rev-vdW-DF2 run on W(110) (clean surface), ordered monolayer of the thiol C6HF5S (R-SH → RS* + ½ H2, R = pentafluorophenyl), packing density 3.54 molecules/nm², 2 per supercell (remark: this kind of calculation missed its lab check; such changes were mostly too negative; a packing with broken molecules is lower, so the layer may not last) finished: work function shift relative to the uncoated surface = -0.01 eV
ωB97M-V//r2SCAN+rVV10 run on SiMe3Cl adsorbed on bare amorphous Al2O3, coverage 0.90 per nm², reacted: split into SiC3H9 (on O) and Cl (on Al), 1 Si-Cl bond opened (remark: not checked against measurements; one small patch, and a learned potential made the glass; other products may be lower) finished: adsorption energy with surface reaction, referenced to the gas-phase molecule (exothermic negative) = -2.44 eV
HISS run on m-HfO2, Ti–H defect pair (Ti_Hf–H_i), spin magnetic moments of 0 and 1 μB in charge states -1 and -2, respectively, metastable in charge state -2 (remark: one charge is never the lowest (negative U); the pair isn't bound at some charges; this method missed its lab check) finished: ε(-/2-) − E_v = 4.67 eV, E_c − ε(-/2-) = 1.91 eV
r2SCAN+rVV10 run on initially bare Ge(100), with buckled dimers (p(2×2)), after adsorbing 9.4 Cl per nm², reaction HCl(g) → Cl(surface) + 1/2 H2(g), 1.28 nm² cell (remark: this method missed its lab check on metals; a rebuilt layer, which a real surface needn't reach) finished: cumulative average reaction energy up to this coverage, starting from zero = -0.96 eV
rev-vdW-DF2 run on SiFI3(ads) → SiFI2(ads) + I(ads) on tetragonal MoSi2(110) (Mo/Si termination) (remark: it probably has a faster way to split) finished: stretched Si-I bond length in the TS geometry (bond breaking) = 3.63 Å, imaginary frequency of the transition state (magnitude, rigid slab) = 31 cm^-1, net charge on the adsorbate at the saddle point (Bader partitioning) = -0.72 e, zero-point energy correction to the forward activation energy = -0.01 eV
harmonic transition-state theory on r2SCAN+rVV10//rev-vdW-DF2 run on reaction MoH2(EtCp)2* → MoH2(cyclo[C(CH2CH2)CHCHCHCH])(EtCp)* + H* on Mo(110) precovered with 9.1 NH per nm², 1.75 nm² of surface per periodic cell (remark: the same calculation in rev-vdW-DF2 missed its lab check on clean surfaces' barriers; the layer has a lower arrangement that the search missed; the program warned about an electronic state; the layer rearranges into a higher form than its reference, and a lower one may exist; may be too fast, as any rise to the separated fragments isn't counted) finished: log₁₀ of the reaction probability per gas-surface collision at 300 °C, without blocking by the layer = 0.0
LAK on r2SCAN geometries run on amorphous In-Ga-Zn oxide (In:Ga:Zn = 2:3:1), O atom (bonded to 1 In and 2 Ga at 1.85 to 2.21 Å), defect-free, quenched sample 8 (remark: such values missed their lab check; a learned potential made the glass) finished: ¹⁷O NMR quadrupolar coupling parameter C_Q = 3.84 MHz
rev-vdW-DF2 run on SiHCl2 adsorbed on Si-terminated tetragonal WSi2(112) precovered with 14.5 O per nm², 1.24 nm² cell (remark: the surface itself rearranges; the layer rearranges into a higher form than its reference, and a lower one may exist; an adsorbed state may be short-lived; the layer has a lower arrangement that the search missed; may include a further rebuilding of the surface) finished: d_min(Si_ads-Si_surf) = 2.43 Å, shortest adsorbate-to-substrate Cl–Si bond distance = 2.51 Å, length of the longest Cl-Si bond within the adsorbed species = 2.20 Å, adsorbate Si–H bond length = 1.49 Å
r2SCAN on r2SCAN+rVV10 geometries run on GaN(10-10), with one F on each top Ga and one H on each top N, Hf atom (in C8H25HfN4; bonded to 4 N, and to 2 F of the surface) of reacted Hf(NMe2)4 (turned into C8H25HfN4 (with H from the slab, on F)), coverage = 1.01/nm2 (remark: other products may be lower) finished: Hf Bader charge (ground state) = 2.47 e, q_Bader(Hf) with the core hole (hole charge included) = 2.50 e, Bader electrons gained by the adsorbate upon core-hole creation (overestimates the charge transfer) = 0.14
DFT-HSE06 run on wurtzite OZn, S–S defect pair (S_O–S_O), charge +1, spin 1/2, about Cs symmetry, nucleus: Zn with 2 O at 1.89 Å and 2 S at 2.27 Å, 2.27 Å from the atom with the most spin (remark: this charge is never the stable one; the sign means little, as η is near 1) finished: ⁶⁷Zn quadrupolar coupling constant C_Q = -34.5 MHz, η_Q = 0.90
r2SCAN + one-dimensional multiphonon theory with HSE06 coupling run on HfO4Zr (space group Pc), Ge atom occupying a Hf lattice site (Ge_Hf), net magnetization 0 μB (q = 0), 1 μB (q = -1) (remark: one charge is never the lowest (negative U); one vibration describes it poorly; the host also self-traps holes; other routes probably dominate; such values missed their lab check badly, and real capture can be far faster) finished: direct MPE hole capture cross section at 300 K (initial charge -1) = 1.3e-22 cm²
r2SCAN-D4//ωB97X-D3(BJ) run on gas-phase formation of MoO2(CH3)Br and In(CH3)2Br from MoO2Br2 and In(CH3)3 via ligand exchange (remark: not checked against measurements) finished: ΔH of reaction at 298 K = -51.1 kJ mol⁻¹